Simulation summary

According to PBE+SOC, AlCu2Zr (Fm-3m, #225) (on the lattice of ZrCu2Cd) has a density of states within about 0.2 eV of the Fermi level of 0.347 states/eV per atom and a mean Fermi velocity of 6.685 10⁵ m/s.
According to PBEsol, Al2BaIn2 (Imm2, #44) has a density of states within about 0.2 eV of the Fermi level of 0.273 states/eV per atom.
According to LDA, CoAl4 (I4/m) (+1.6% uniaxial strain along [001], other dimensions held) has a density of states within about 0.2 eV of the Fermi level of 0.483 states/eV per atom.
At the r2SCAN level, AlPdYZn (F-43m, #216) (on the lattice of ScPdZnAl) shows a density of states within about 0.2 eV of the Fermi level of 0.342 states/eV per atom and a mean Fermi velocity of 6.258 10⁵ m/s.
At the LDA (VWN) level, collapsed tetragonal CaFe2As2 (I4/mmm) (-2.4% biaxial strain in the (110) plane, other dimensions held) shows a density of states within about 0.2 eV of the Fermi level of 0.491 states/eV per atom.
At the PBE level, ordered Ta0.5Nb0.5C (P4/mmm, #123) (on the lattice of TaNbN2) shows a density of states within about 0.2 eV of the Fermi level of 0.320 states/eV per atom.
At the PBE+D3(BJ) level, Se6Sn2Ti (R-3, #148) shows a density of states within about 0.2 eV of the Fermi level of 0.425 states/eV per atom.
According to r2SCAN, CuIn4 (C2/m, #12) (remark: doubtful: it relaxed to a cell whose proportions differ from the given one's by over 8%) has a density of states within about 0.2 eV of the Fermi level of 0.400 states/eV per atom.
According to PBEsol, Y2AlAs3 (P-6m2) has a density of states within about 0.2 eV of the Fermi level of 0.204 states/eV per atom.
At the PBE level, PdPtSi2 (Pmn21, #31) shows a density of states within about 0.2 eV of the Fermi level of 0.245 states/eV per atom.
According to PBEsol, CoHfNiSi2 (I-4m2, #119) has a density of states within about 0.2 eV of the Fermi level of 0.692 states/eV per atom, a spin polarisation near the Fermi level of 5.25 % and a largest spin moment on one atom of 0.289 μB.
According to LDA, HgMn3S4 (P-3m1, #164) (at 1.5 GPa) has a density of states within about 0.2 eV of the Fermi level of 0.648 states/eV per atom, a spin polarisation near the Fermi level of -2.19 % and a largest spin moment on one atom of 2.669 μB.
According to WC, WMo (Cmm2) has a density of states within about 0.2 eV of the Fermi level of 0.517 states/eV per atom.
According to PBE, Se6SnSrTi2 (P4/mmm, #123) (at 1.5 GPa) (remark: doubtful) has a density of states within about 0.2 eV of the Fermi level of 0.361 states/eV per atom.
At the PBEsol level, Fe2TiV (P4/mmm, #123) shows a density of states within about 0.2 eV of the Fermi level of 0.941 states/eV per atom, a mean Fermi velocity of 2.492 10⁵ m/s, a spin polarisation near the Fermi level of 58.54 % and a largest spin moment on one atom of 0.511 μB.
According to rev-vdW-DF2, Ge3S2Se4 (P-3m1, #164) has a density of states within about 0.2 eV of the Fermi level of 0.243 states/eV per atom.